Calculated properties

| crystal | functional | remark | log10 of the desorption rate constant in s⁻¹ at 200 °C | log10 of the desorption rate constant in s⁻¹ at 300 °C | log10 of the desorption rate constant in s⁻¹ at 400 °C |
|---|---|---|---|---|---|
| BH2OH adsorbed on Ru(0001) | detailed balance with unit sticking on rev-vdW-DF2 | this method missed its lab check on binding energies | -5.3 | -1.4 | 1.3 |
| Zn(C2H5)2* on Mo(110) | detailed balance with unit sticking on optB88-vdW//rev-vdW-DF2 | the same calculation in rev-vdW-DF2 missed its lab check on binding energies; some starts fell apart, so it may be short-lived | -1.2 | 1.9 | 4.0 |
| SiO adsorbed on Si-terminated hexagonal MoSi2(10-11) | detailed balance with unit sticking on r²SCAN+rVV10//rev-vdW-DF2 | the same calculation in rev-vdW-DF2 missed its lab check on binding energies | -15.3 | -9.8 | -5.9 |
| CH3C(CH2)OH* on Rh(211) | detailed balance with unit sticking on r²SCAN+rVV10//rev-vdW-DF2 | the same calculation in rev-vdW-DF2 missed its lab check on binding energies; the slab's lower magnetic state isn't used | -4.2 | -0.4 | 2.2 |
| HF on (010)-oriented NiSi with a mixed Ni/Si terminating layer (crystal axes chosen so that b < a < c) | detailed balance with unit sticking on r²SCAN+rVV10//rev-vdW-DF2 | the same calculation in rev-vdW-DF2 missed its lab check on binding energies | 11.1 | 11.5 | 11.8 |
| AlH(CH3)Cl on the Al/Rh-terminated (110) surface of RhAl | detailed balance with unit sticking on RPBE//rev-vdW-DF2 | the same calculation in rev-vdW-DF2 missed its lab check on binding energies | -2.1 | 1.2 | 3.5 |